DFT results

| crystal | space group | case | method | remark | result |
|---|---|---|---|---|---|
| SnSb2Te4 | R-3m, rhombohedral | selenium incorporated on the tellurium sublattice (Se_{Te}) (3-fold site), 1-in-16 replacement | HSE06 hybrid DFT | doubtful: it includes the strain energy of another functional's geometry | substitution energy -0.1 eV |
| BaPtPd2Ga4 | R-3m, rhombohedral | neutral interstitial nitrogen atom (N_{i}), supercell size: 32 atoms | r2SCAN meta-GGA | - | density of states within about 0.4 eV of the Fermi level 0.345 states/eV per atom |